Calculated properties

At the DFT (r2SCAN) level, ordered CdSe₀.₂₅Te₀.₇₅ (space group P4̄m2) shows an elastic constant C13 of 36.94 GPa, an elastic constant C33 of 52.52 GPa, an elastic constant C44 of 20.12 GPa, a Poisson's ratio (Hill average) of 0.349, a longitudinal speed of sound in a polycrystal of 3.320 km/s and a transverse speed of sound in a polycrystal of 1.598 km/s.
According to DFT (LDA), gamma-Ge3N4 (space group Fd-3m) has a volume of 10 Å³/atom.